DFT results

At the PBEsol ΔSCF on r2SCAN+rVV10 geometries level, a surface Co atom (bonded to 7 Si, and to Cl of the adsorbate; 0.5 Å below the adsorbate-free surface's top heavy atom) beside reacted ZrCl4 (split into Cl3Zr (on Co and Si) and Cl (on Co and Si)) on clean Si-Co-Si trilayer-terminated CoSi2(111) (0.91 nm⁻² coverage) (remark: its lab check passed, but had no case like this; other products may be lower) shows a Co 2p3/2 chemical shift referenced to the substrate's own Co 2p3/2 line of -0.26 eV.

At the r2SCAN ΔSCF on r2SCAN+rVV10 geometries level, a surface Co atom (bonded to 9 Co, and to C and O of the adsorbate; level with the adsorbate-free surface's top heavy atom; one of 3 alike) beside intact adsorbed Mo(CO)6 on bare Co(0001) (coverage 1.19 per nm²) (remark: its lab check passed, but had no case like this; at best metastable, as a reacted form is lower; about the mean of a spin-split line) shows a Co 2p3/2 chemical shift referenced to the substrate's own Co 2p3/2 line of -0.04 eV, an initial-state Co 2p3/2 chemical shift referenced to the substrate signal of -0.12 eV and a Co 2p3/2 XPS shift due to final-state effects, measured from the substrate's own peak of 0.08 eV.